DFT results

When an O atom (bonded to C, and to Hf of the surface) of intact adsorbed CoCp(CO)2 on fluorinated m-HfO2(-111) at a coverage of 18.3 F atoms nm⁻² (coverage 0.76 per nm²) is calculated with r2SCAN+rVV10 (remark: the surface is metastable, as it has a lower form; a bond of the surface opens), the d(O–C) is 1.18 angstrom, the adsorbate–substrate bond distance d(O–Hf) is 2.32 angstrom and the height z (z = 0 at the top heavy atom of the adsorbate-free surface) is 0.1 angstrom.
We ran r2SCAN+rVV10 on an O atom (bonded to C and Si, and to Zr of the surface; accepting an H bond from O; one of 3 alike) of intact adsorbed Si(nPr)(OMe)3 on hydroxylated monoclinic ZrO2 (-111) facet with 4.5 μ-OH groups per nm² (coverage 0.75 per nm²) (remark: a bond of the surface opens) and found that its d(O–C) is 1.43 angstrom, its d(O–Si) is 1.71 angstrom, its adsorbate–substrate bond distance d(O–Zr) is 2.57 angstrom, its accepted H-bond length (H···acceptor, O donor) is 2.25 angstrom and its height z (z = 0 at the top heavy atom of the adsorbate-free surface) is 0.7 angstrom.